First-principles data

an O dangling bond (backed by one Hf) with F in place of the O near the interface of amorphous HfO2 on monolayer WS2, 2.0 Å into the amorphous HfO2 from interface 1
functional: HSE06+D3(BJ)
remark: one site in one model; not checked against measurements
passivation reaction energy (negative if exothermic) exchanging atoms with F2 molecules and O2 molecules (Fermi level at mid-gap of monolayer WS2): -3.13 eV